First-principles data

Rb2PbZnF6 (Fm-3m)
functional: DFT-r2SCAN
calculated max. energy gap near EF: 4.459 eV
calculated energy gap between occupied and unoccupied states: 4.459 eV

Ag2ZnSiTe4 (I-42m), neutral point defect V_Ag, 32-atom cell
functional: DFT-HSE06
calculated max. energy gap near EF: 1.046 eV
calculated energy gap between occupied and unoccupied states: 0.000 eV

In3AlPAs3 (Pm)
functional: DFT-PBEsol
calculated max. energy gap near EF: 0.268 eV
calculated energy gap between occupied and unoccupied states: 0.268 eV

copper(I) tetracyanoborate (P-43m), point defect Au_B, 1 in 4
functional: DFT-HSE06
calculated max. energy gap near EF: 2.889 eV
calculated energy gap between occupied and unoccupied states: 2.889 eV

Zn2HfO4 (C2/m), point defect S_O (3-fold site), 1 in 20
functional: DFT-HSE06
calculated max. energy gap near EF: 4.105 eV
calculated energy gap between occupied and unoccupied states: 4.105 eV

Cs4Au2AsBi (Amm2), neutral Li interstitial, 32-atom cell
functional: DFT-HSE06
calculated max. energy gap near EF: 1.058 eV
calculated energy gap between occupied and unoccupied states: 0.000 eV

strontium metasilicate (P-1), point defect Se_O (site 7 of 9), 1 in 18
functional: DFT-HSE06
calculated max. energy gap near EF: 5.488 eV
calculated energy gap between occupied and unoccupied states: 5.488 eV

MgB4 (Pnma)
functional: DFT-HSE06
calculated max. energy gap near EF: 0.692 eV
calculated energy gap between occupied and unoccupied states: 0.692 eV

MgZn3SeTe3 (R3m)
functional: DFT-HSE06
calculated max. energy gap near EF: 2.297 eV
calculated energy gap between occupied and unoccupied states: 2.297 eV

Ba2NiTe4O10Cl2 (P-1)
functional: DSH
calculated max. energy gap near EF: 6.077 eV
calculated energy gap between occupied and unoccupied states: 6.077 eV
maximum local spin moment: 1.819 μB

BaSrSe2O6 (R-3), neutral point defect Se_i, 30-atom cell
functional: DFT-HSE06
calculated max. energy gap near EF: 4.384 eV
calculated energy gap between occupied and unoccupied states: 4.384 eV

AgCuCdSnSe4 (I-4)
functional: PBE0
calculated max. energy gap near EF: 1.360 eV
calculated energy gap between occupied and unoccupied states: 1.360 eV

MgCd2HgS4 (I-42m)
functional: r2SCAN+D3(BJ)-ATM
calculated max. energy gap near EF: 1.642 eV
calculated energy gap between occupied and unoccupied states: 1.642 eV

Pb2Sn4Se5Te (P3m1)
functional: DFT-PBEsol
calculated max. energy gap near EF: 0.221 eV
calculated energy gap between occupied and unoccupied states: 0.221 eV

CuZnP2O7 (C2), point defect As_O (site 1 of 4), 1 in 28
functional: DFT-PBEsol
calculated max. energy gap near EF: 2.131 eV
calculated energy gap between occupied and unoccupied states: 0.000 eV

InGa3As3Sb (P3m1), point defect Ge_As (next to 3 Ga and 1 In), 1 in 12
functional: DFT-HSE06
calculated max. energy gap near EF: 0.244 eV
calculated energy gap between occupied and unoccupied states: 0.000 eV

Na3LaCl6 (R-3), neutral point defect Na_i, 30-atom cell
functional: DFT-PBEsol
remark: doubtful: the moment doesn't fit the electron count, so bands are partly filled on this k-mesh
calculated max. energy gap near EF: 5.251 eV
calculated energy gap between occupied and unoccupied states: 0.000 eV

CsCaAt3 (Cmcm)
functional: r2SCAN0
calculated max. energy gap near EF: 4.629 eV
calculated energy gap between occupied and unoccupied states: 4.629 eV

CuMoO4-III (P-1), F substituting for O (next to 1 Cu and 1 Mo), 1 in 16
functional: DFT-HSE06
remark: not the ground state; doubtful
calculated max. energy gap near EF: 1.819 eV

monocalcium aluminate (P2_1/m)
functional: revTPSS
calculated max. energy gap near EF: 5.286 eV
calculated energy gap between occupied and unoccupied states: 5.286 eV

chalcopyrite silver aluminum telluride, point defect Ru_Ag, 1 in 8
functional: DFT-HSE06
calculated max. energy gap near EF: 1.823 eV
calculated energy gap between occupied and unoccupied states: 1.823 eV
net spin magnetic moment per cell: 3 μB
maximum local spin moment: 2.272 μB
lab value: undoped AgAlTe2 (chalcopyrite, I-42d): band gap = 2.2 eV

PbSn2S3 (P-1)
functional: DD-r2SCANH
calculated max. energy gap near EF: 1.701 eV
calculated energy gap between occupied and unoccupied states: 1.701 eV

rhombohedral BiAlO3, point defect P_Al, 25% P
functional: DFT-r2SCAN
calculated max. energy gap near EF: 3.007 eV
calculated energy gap between occupied and unoccupied states: 3.007 eV

AlN (F-43m), Ni substituting for Al, 1 in 27
functional: DFT-HSE06
remark: doubtful
calculated max. energy gap near EF: 2.686 eV
lab value: undoped AlN (zincblende, F-43m): band gap = 5.34 eV

LiTl2GaF6 (P-3m1), neutral point defect V_F, 30-atom cell
functional: DFT-PBEsol
calculated max. energy gap near EF: 2.672 eV
calculated energy gap between occupied and unoccupied states: 0.442 eV

α-K2Bi8Se13, point defect Sb_Se (site 4 of 7), 1 in 26
functional: r2SCAN+D3(BJ)-ATM
calculated max. energy gap near EF: 0.620 eV
calculated energy gap between occupied and unoccupied states: 0.000 eV
lab value: undoped K2Bi8Se13 (phase not stated): band gap = 0.76 eV

rock-salt zinc oxide (Fm-3m), point defect Sn_Zn, 1 in 27
functional: DFT-HSE06
calculated max. energy gap near EF: 1.741 eV
calculated energy gap between occupied and unoccupied states: 1.035 eV
lab value: undoped ZnO (phase not stated): band gap = 3.2 eV (probably optical gap)

Te4O9 (R-3), Ge substituting for Te (6-fold site), 1 in 8
functional: DFT-HSE06
remark: doubtful: the moment doesn't fit the electron count, so bands are partly filled on this k-mesh
calculated max. energy gap near EF: 3.060 eV
calculated energy gap between occupied and unoccupied states: 0.000 eV
net spin magnetic moment per cell: 1 μB
maximum local spin moment: 0.114 μB

Mo2SSe2Te, sheet
functional: N12-SX
calculated max. energy gap near EF: 1.893 eV
calculated energy gap between occupied and unoccupied states: 1.893 eV

Ga2GeO5 (Pnnm), point defect W_Ge, 1 in 4
functional: DFT-HSE06
calculated max. energy gap near EF: 3.219 eV
calculated energy gap between occupied and unoccupied states: 0.907 eV
net spin magnetic moment per cell: 2 μB

BaYF5 (C2/c), point defect Cl_F (2-fold site), 1 in 20
functional: DFT-HSE06
calculated max. energy gap near EF: 8.456 eV
calculated energy gap between occupied and unoccupied states: 8.456 eV

AgGaGeSe4 (I-4)
functional: DD-RSH-CAM
calculated max. energy gap near EF: 2.474 eV
calculated energy gap between occupied and unoccupied states: 2.474 eV
lab value: AgGaGeSe4 (tetragonal): band gap = 2.27 eV